{"formula": "ZnPb2F6", "sg": "Aea2", "xc": "DFT-HSE06", "theoretical band gap [eV]": 6.0}
{"formula": "ScBeCuTe3", "sg": "R3m", "xc": "DFT-r2SCAN", "magnetic moment [μB/atom]": 0.0}